Compound  System  Functional  Remark  Result
aqueous-phase hydrolysis of the Ga-As linkage by H3O⁺ in the GaCl2(H2O)-AsH2 cluster representing GaAs  with 3 extra water molecules treated explicitly, 1 mol L⁻¹ etchant, via hydrolysis  ωB97M-V/SMD//B3LYP-D4  this method missed its lab check; includes the metal's uptake of water; the metal may hold too few waters  free energy ΔG of the uncleaved intermediate (no group other than water added to the metal) measured from the separate reactants at 25 °C 25.4 kJ mol⁻¹
oxidation of the Si–H bond in the silicon cluster model Si(SiH3)2(OH)–H by aqueous H2O2  extra explicit H2O: 3, etchant: 1 mol/L, reaction type: multistep oxidation  ωB97M-V/SMD//B3LYP-D4  this method missed its lab check  Gibbs free energy change for forming the intermediate adduct from the separated reactants at 25 °C 76.2 kJ mol⁻¹; ΔG‡ of TS2 for H transfer with O–H formation, Si–H cleavage and O–O cleavage at 25 °C, measured from the separated reactants 126.8 kJ mol⁻¹
aqueous Si-F bond hydrolysis in the halogen-etched Si model cluster Si(SiH3)3-F  +6 explicit H2O, pure H2O, associative  ωB97M-V/SMD//B3LYP-D4  this method missed its lab check  Gibbs free energy change for forming the intermediate adduct from the separated reactants at 25 °C 56.1 kJ mol⁻¹
the aqueous cleavage of the Si-H bond of SiH(SiH3)2-H (a cluster model of silicon) by F⁻  no further explicit waters, etchant at 1 mol/L, associative path  ωB97M-V/C-PCM//B3LYP-D4  this method missed its lab check; with so few waters the separated reactants lie too high, so the etchant seems too reactive  Gibbs free energy change for forming the intermediate adduct from the separated reactants at 25 °C -28.7 kJ mol⁻¹; ΔG of the product complex vs. separated reactants (25 °C) 60.3 kJ mol⁻¹